DFT results

Sr2Bi2O7 (C2/m), on the lattice of Ba2Bi2O7 by vdW-DF-cx -> electron effective mass 0.46 m_0
ordered Ga0.4Al0.6N (Imm2, No. 44), [001]–[100] shear strain: +6.75% by mBJ -> electron effective mass 0.30 m_0
BeCd3S4 (I-42m, No. 121), +2% strain applied along the [110] axis by DFT (PBEsol) -> electron effective mass 0.17 m_0
C18H12N2S2 (C2) by HSE06+D3(BJ) -> electron effective mass 2.64 m_0
KBi2NbO6 (C2/m, No. 12) by r2SCAN meta-GGA (remark: doubtful) -> electron effective mass 1.56 m_0
Hf3Br2Cl4 (P3m1, No. 156) by HSE06+D3 -> electron effective mass 0.58 m_0
Ge2H12B2N2 (P21/c, No. 14) by optB88-vdW -> electron effective mass 0.77 m_0
GaS (R-3m, No. 166), at a pressure of 1 GPa by rSCAN -> electron effective mass 0.49 m_0
ordered GeTe0.5S1.5 (C2, No. 5) by AM05 -> electron effective mass 0.80 m_0
HgAlInSe2Te2 (C2, No. 5) by r2SCAN meta-GGA -> electron effective mass 0.16 m_0
M-Nb2O5, +2% uniaxial deformation along [110], cell otherwise fixed by HSE06 hybrid DFT -> electron effective mass 0.58 m_0 [measured: unstrained Nb2O5 (phase not stated): electron mass 3 m_e (density-of-states)]
Ca2CdSeO6 (Fm-3m) by DFT (PBEsol) -> electron effective mass 0.24 m_0
Sr3V2O8 (R-3m, No. 166), (10-10) in-plane biaxial strain of +1% by DFT-LDA (remark: doubtful) -> electron effective mass 1.80 m_0
Li2TeF6 (P-31c, No. 163) by r2SCAN meta-GGA -> electron effective mass 1.67 m_0
K2Rb2TeSe (Imma, No. 74) by DFT (PBEsol) -> electron effective mass 0.30 m_0
2H-YCuO2 (P63/mmc, No. 194) by r2SCAN meta-GGA (remark: doubtful) -> electron effective mass 0.79 m_0
Ag3SnF7 (R3m) by r2SCAN meta-GGA -> electron effective mass 0.47 m_0
MgScAlTe4 (I-4, No. 82) by mTASK -> electron effective mass 0.75 m_0
ZrMo2O8 (P-3m1, No. 164), +2% strain applied along the [1-100] axis by vdW-DF-C09 -> electron effective mass 0.78 m_0
rhombohedral Bi2Te3, +2.4% uniaxial deformation along [0001], cell otherwise fixed by HSE06+D3 -> electron effective mass 0.12 m_0 [measured: unstrained Bi2Te3 (tetradymite, R-3m): electron mass 0.58 m_e (density-of-states)]
Sr2CuInO3S (P4/nmm, No. 129) by SG4 -> electron effective mass 0.22 m_0
C12H12N2Te2 (P-1), at 1 GPa by r2SCAN+D3(BJ) -> electron effective mass 1.04 m_0
PbZnTe2 (R3m) by r2SCAN+D3(BJ) (remark: doubtful) -> electron effective mass 0.34 m_0
β-CsPbBr3, (001) in-plane biaxial strain of +1.2% by r2SCAN meta-GGA -> electron effective mass 0.25 m_0
α-quartz SiO2 (P3221, No. 154), [0001]–[11-20] shear strain: +3% by MVS (remark: doubtful: the differences between the cells may be largely numerical noise or rounding) -> electron effective mass 0.52 m_0 [measured: SiO2 (amorphous): electron mass 0.5 m_e (film, tunnelling effective mass, thermally grown thin oxide, Fowler-Nordheim tunnelling)]
monoclinic Y2O3 (C2/m, No. 12) by DFT-LDA -> electron effective mass 1.06 m_0
In3Al3P4As2 (P3m1), +3% biaxial strain in the (0001) plane by r2SCAN meta-GGA -> electron effective mass 0.11 m_0
RbLiCuAs (P21/m) by DFT (PBEsol) -> electron effective mass 0.29 m_0
CsMnBr3 (P63/mmc, No. 194), +2% biaxial (0001) strain at constant perpendicular cell length by r2SCAN meta-GGA (remark: not the ground state) -> electron effective mass 1.54 m_0
LaSn2BiO6 (R-3, No. 148), +1% strain applied along the [11-20] axis by DFT (PBEsol) -> electron effective mass 0.97 m_0
AlN (Fm-3m, No. 225), -1% strain applied along the [110] axis by DFT-LDA (remark: doubtful) -> electron effective mass 0.41 m_0
Al2TaNbO8 (Pnc2, No. 30), at a pressure of 12 GPa by DFT (PBEsol) -> electron effective mass 0.93 m_0